Q: What does r2SCAN give for Ru_B in Al7BN8 (Cm, #8) (alloy with an ordered atomic arrangement) (remark: the spin is unsure)?
A: The unpaired electrons (charge +3) is 2, the unpaired electrons (charge +2) is 1, the unpaired electrons (charge +1) is 0.0, the unpaired electrons (charge 0) is 1, the unpaired electrons (charge -1) is 2 and the unpaired electrons (charge -2) is 3.

Q: What does HSE06 ΔSCF on r2SCAN geometries give for F_i–F_i in GaInO4Zn (P2/m, #10) (Ga and Zn ordered in rows, charge -2, on the O site with 2 Ga at 1.90 Å and 2 Zn at 1.99 to 2.34 Å, atom: F with 1 Ga at 1.87 Å, 2 Zn at 1.99 to 2.18 Å and 2 O at 2.37 to 2.42 Å, part of the defect) (remark: such values missed their lab check, which had only other elements)?
A: The core-level F 1s binding-energy shift (relative to F on O's site at charge +1) is -2.15 eV.